DFT results

1. CaSc2ZrO6 (P21/c): rigid-ion Morse (force field) volume 12.8 Å³/atom
2. Ta2NbCN2 (Amm2): DFT-PBE volume 11.7 Å³/atom
3. SnSi₂Ge₃ (C2, No. 5): PET-OMat-S (machine-learned potential) volume 24.5 Å³/atom
4. In2Ga2Se3Te (Pm): PBEsol+D3(BJ) volume 27.2 Å³/atom